{"compound": "Ba2MgAl7", "space_group": "P-4m2", "method": "r2SCAN meta-GGA", "ratio of absorption cross-section to particle volume for a small sphere suspended in water at wavelengths of 400 to 700 nm [μm²/μm³]": 11, "ratio of absorption cross-section to particle volume for a small sphere suspended in water at wavelengths of 700 to 1350 nm [μm²/μm³]": 4.7}
{"compound": "ScAgGe", "space_group": "Pnma, orthorhombic", "method": "r2SCAN meta-GGA", "ω_p [eV]": 1.04, "rms Fermi velocity ⟨v_F²⟩^(1/2) [×10⁵ m/s]": 2.55, "product of resistivity and mean free path [×10⁻¹⁶ Ω m²]": 132, "lowest plasma frequency ω_p [eV]": 0.66, "maximum plasma frequency [eV]": 1.46, "ρ × λ (best axis) [×10⁻¹⁶ Ω m²]": 73.1}
{"compound": "VNi3Rh", "space_group": "Cm, monoclinic", "method": "r2SCAN meta-GGA", "normalized volume derivative of the magnetic moment, (V/M)(dM/dV)": 3.07, "bulk modulus [GPa]": 232}
{"compound": "Bi3AuO6", "space_group": "Cmc21, orthorhombic", "method": "r²SCAN with spin–orbit coupling", "valence-band spin splitting Δ_v [meV]": 49, "spin-splitting coefficient α_VB [eV Å]": 0.42, "conduction-band spin splitting [meV]": 6, "conduction-band spin-splitting coefficient α [eV Å]": 0.21}